With r2SCAN, we obtain for Ga2AsSb in P21 an average volume per atom of 21.0 Å³ per atom.
Calculations on Nb2La2O5S2 in I4/mmm with r2SCAN yield a unit cell dimension a of 4.069 Å and a unit-cell parameter c of 22.69 Å.
With PBEsol, we obtain for the Pt_Ge^× defect (7-fold site) in Al6PtY2Ge4 in R-3m (52-atom host supercell) a near-Fermi-level density of states (DOS, window half-width ≈ 0.4 eV) of 0.266 states/eV per atom.
With B3PW91, we obtain for the S_O defect (site 8 of 8) in Zn4Sn3MgO8 in Pm (1 out of 16) a computed widest gap in the density of states around EF of 2.708 eV and a computed energy gap between occupied and unoccupied states of 2.708 eV.
Calculations on a (1 1 0)-oriented surface of Co5GeSi4 in P4/m (13.6 Å slab) with r2SCAN yield a surface energy σ of 0.88 J m⁻².
Calculations on Pd6SnBi2 in Cm with r2SCAN yield a near-Fermi-level density of states (DOS, window half-width ≈ 0.4 eV) of 0.363 states/eV per atom.
With HSE06, we obtain for cesium iodate in Pmn21 a unit cell dimension a of 6.709 Å, a lattice parameter b of 4.722 Å, a unit-cell parameter c of 6.732 Å, a volumetric mass density of 4.794 g/cm^3, an average nearest-neighbour interatomic distance of 2.091 Å and a minimum nearest-neighbour distance of 1.799 Å. Measurements on CsIO3 (phase not stated) find a density of 4.85 g/cm³ (298 K).
With optB86b-vdW, we obtain for LiTlCl4 in C2/m (remark: doubtful: it includes the strain energy of another functional's geometry) an E_form of -1.23 eV atom⁻¹.